Computed values

When an As self-interstitial in zinc-blende GaAs (charge 0, spin 1/2, about Cs symmetry, nucleus: As with 1 As at 2.38 Å and 3 Ga at 2.38 to 2.59 Å, part of the defect, 2.38 Å from the atom with the most spin) is calculated with PBEsol on HSE06 geometries, the C_Q(⁷⁵As) is -115 MHz and the Voronoi spin population of the atom is 0.204 electrons.